Simulation summary

compound & system & theory & remark & result \\
\hline
otherwise hydrogen-terminated Si(001) 2x1 surface & reaction Ge2H6(g) → GeH3* + GeH3* (dissociative adsorption; GeH3 goes to the Si atom and GeH3 to the C atom) at the two atoms of one dimer (bare Si and bare C), cell cross-section 2.36 nm² parallel to the surface & transition-state theory on rev-vdW-DF2//r2SCAN+rVV10 & r2SCAN+rVV10 missed its lab check on barriers & log10 of the rate constant of crossing the barrier in s⁻¹ (from the adsorbed state, 800 °C) 10.0; log10 of the rate constant of crossing the barrier in s⁻¹ (from the adsorbed state, 1000 °C) 10.4 \\
N_O defect in amorphous Ga₂O₃ & mean over 10 sites with 3 Ga around the defect's anion, Fermi level at the conduction band minimum, against ½N2 and ½O2 & DFT-HSE06 & a learned potential made the glass; not checked against measurements, and a related check on crystals missed & formation energy (charge -1) 3.18 eV \\
isolated K atom on defective free-standing ML 1T-HfSe₂ (one V_Se, upper Se sublayer) & - & HSE06+rVV10 on r2SCAN+rVV10 geometries & not checked against measurements; may not be converged & barrier to pass through the sheet from where it lands (from above) 5.06 eV; barrier to pass through the sheet from where it lands (from below) 4.99 eV \\
am-InGaZnO₄ & O atom (bonded to 2 In and 1 Zn; 3.52 Å from the defect) at an O vacancy (charge +2; the missing O was bonded to 2 In, 1 Ga and 1 Zn; nearest metals Ga at 2.2 Å, Zn at 2.4 Å, In at 2.4 Å, In at 3.0 Å and Zn at 3.4 Å) & LAK on r2SCAN geometries & such values missed their lab check; a learned potential made the glass & quadrupole coupling C_Q of ¹⁷O 3.68 MHz \\
θ-CuAl₂(001) slab with Al termination and a CH₃O adsorbate layer & 1.46 nm² of surface per periodic cell & RPBE//rev-vdW-DF2 & not checked against measurements; the surface itself rearranges; at best metastable in rev-vdW-DF2 & mean formation energy per adsorbate (8.9 per nm², against CH4(g), H2O(g) and H2(g)) 0.59 eV \\
single Cr atom on unsupported 1H-phase WSe₂ monolayer with one W atom removed & - & RPBE on r2SCAN+rVV10 geometries & the same calculation in r2SCAN+rVV10 missed its lab check & binding energy (at its deepest site, against the free atom, positive if bound) 8.37 eV; energy relative to an adatom on the pristine sheet (at its deepest site) -7.96 eV \\
isolated neutral K–Tl atom pair & energy: CM frame, scattering: classical, potential: repulsive part, state: lowest found & scalar-relativistic Hartree-Fock & not checked against measurements & momentum-transfer cross section (at 100 eV) 4.95 Å²; momentum-transfer cross section (at 300 eV) 2.95 Å²; momentum-transfer cross section (at 1000 eV) 1.58 Å²; momentum-transfer cross section (at 3000 eV) 0.815 Å² \\
clean (0001) facet of Ru & bis(ethylcyclopentadienyl)ruthenium adsorbed on a full inhibitor layer of butanethiol (bound by BuSH → C4H9S* + ½ H2; 5.7 per nm²), less one molecule per cell,, cell footprint 1.57 nm² & optB88-vdW//r2SCAN+rVV10 & not checked against measurements & molecular adsorption energy (negative if bound) -0.92 eV \\